Calculated properties

According to LDA, Nb substituting for Ti in HfTi2B4 (space group Immm) (1 in 10) has a DOS near E_F (about ±0.4 eV) of 0.343 states/eV per atom. According to HSE12, PtPd8 (space group I4/mmm) has a DOS near E_F (about ±0.4 eV) of 1.156 states/eV per atom.